Calculated properties

With PBEsol on HSE06 geometries, we obtain for Fe on Ga's site in wurtzite GaN (space group P63mc) (charge -1, spin 2, about Cs symmetry, nucleus: Ga with 4 N at 1.91 to 1.97 Å, 3.18 Å from the atom with the most spin, mean of 2 alike) (remark: not a gapped ground state in this method; the isotropic part lacks core polarization) a Fermi contact term for ⁶⁹Ga of 6.86 MHz and an anisotropic part (A∥ − a_iso)/2 of the ⁶⁹Ga hyperfine interaction of 0.73 MHz.